1. W(CO)6 on the rutile SnO2(110) facet, hydroxylated with 4.7 terminal and 4.7 bridging OH per nm², coverage 0.78 per nm², intact: r2SCAN+rVV10 length of the shortest O-H···O H-bond, measured from the surface H atom to the acceptor 2.27 Å
2. Sn(NMe2)4 adsorbed on GaN(0001), with OH on three in four of the top Ga atoms and H2O on the rest, coverage 0.95 per nm², intact: r2SCAN+rVV10 (remark: the slab has an unscreened polarization field; the surface is metastable, as it has a lower form) O-H(surf)···N hydrogen bond length (shortest, H···N) 1.91 Å, maximum change in Sn–N bond length upon adsorption 0.026 Å, maximum change in C–N bond length upon adsorption 0.013 Å
3. acetic acid adsorbed on GaAs(110), with one OH on each top Ga and one H on each top As, coverage 0.74 per nm², intact: r2SCAN+rVV10 (remark: the surface is metastable, as it has a lower form) shortest O-H···O hydrogen bond length, from the adsorbate's H to the acceptor 1.55 Å, maximum change in O–H bond length upon adsorption 0.052 Å, maximum change in C–O bond length upon adsorption -0.027 Å, maximum change in C–H bond length upon adsorption 0.006 Å
4. SiH2(NEt2)2 adsorbed on Si0.5Ge0.5(100), with OH on each dimer's Si and H on its Ge, on alternate sides of the row, coverage 0.41 per nm², intact: r2SCAN+rVV10 (remark: one random arrangement of the alloy) O-H(surf)···N hydrogen bond length (shortest, H···N) 1.75 Å, maximum change in Si–N bond length upon adsorption 0.034 Å, maximum change in C–N bond length upon adsorption 0.022 Å, maximum change in Si–H bond length upon adsorption 0.011 Å